According to LDA, CsKGaInCl6 [R3] has an electron effective mass of 0.40 m₀.
At the HSE12s+SOC level, rhombohedral ordered GaP0.2As0.4Sb0.4 [R3m, #160] (remark: doubtful: so small a gap may close between the k-points) shows a calculated band-gap energy of 0.0 eV.
At the r2SCAN level, tetragonal NiCu2Pt [P4/mmm, #123] shows a cell volume per atom of 12 Å³ per atom.
At the PBEsol+DMFT level, Ba3CuAg2O6 [C2/m] shows a calculated band-gap energy of 0.0 eV.
According to PBEsol, monoclinic LuInSe2 [Cm, #8] (remark: doubtful: it relaxed to a cell whose proportions differ from the given one's by over 8%) has a calculated band-gap energy of 0.2 eV.
At the HSE06 level, rhombohedral ScAuO2 [R-3m, #166] shows a cell volume per atom of 14 Å³ per atom.
At the rev-vdW-DF2 level, InAlSn2 [P4/mmm] shows a ΔHf of 0.1 eV/atom.
According to HSEsol+SOC, orthorhombic Zr2AgIn [Cmmm, #65] (in the Zr2ZnIn lattice) has a calculated band-gap energy of 0.0 eV.